HSE06 + SOC predicts that electrons in LaSe2 (P21/c) has a highest power factor over relaxation time (300 K) of 2.5 ×10¹⁰ W/(m K² s), a highest power factor over relaxation time (600 K) of 7.4 ×10¹⁰ W/(m K² s) and a highest power factor over relaxation time (900 K) of 14 ×10¹⁰ W/(m K² s).